Calculated properties

| formula | space group | system | method | remark | largest shift of a host atom [Å] |
|---|---|---|---|---|---|
| zinc blende CdO | - | neutral interstitial hydrogen atom, 32-atom simulation cell | PBE | - | 0.602 |
| monoclinic Sn3Ge8C | Pm | neutral carbon self-interstitial, 24-atom simulation cell | LDA | - | 1.288 |
| Ru | - | neutral interstitial boron atom, 36-atom simulation cell | PBE | - | 0.118 |
| monoclinic Sn2Pb5S4Se3 | C2 | neutral lead self-interstitial, 28-atom simulation cell | PBEsol | - | 0.982 |
| Bi2Sb2Se3Te3 | Cm | neutral H interstitial, 30-atom cell | PBE+D3(BJ) | - | 0.225 |
| rhombohedral AlGa3Sb4 | R3m | neutral antimony-site vacancy (site 4 of 4), 32-atom simulation cell | LDA | doubtful | 0.870 |
| NaMgF3 | Pnma | neutral F vacancy (4-fold site), 40-atom cell | r2SCAN | - | 0.070 |
| beta-WP2 | - | neutral phosphorus-site vacancy (4-fold site), 36-atom simulation cell | PBE | - | 0.279 |
| GaBAsSb | R3m | neutral As vacancy, 28-atom cell | PBEsol | - | 0.540 |
| monoclinic Zn2Mg5O7 | C2/m | neutral interstitial hydrogen atom, 42-atom simulation cell | PBE | - | 0.347 |
| Cu2InAlO4 | R-3m | neutral Li interstitial, 32-atom cell | PBE | - | 0.279 |
| trigonal Ge3C | P3m1 | neutral interstitial hydrogen atom, 36-atom simulation cell | PBEsol | - | 0.627 |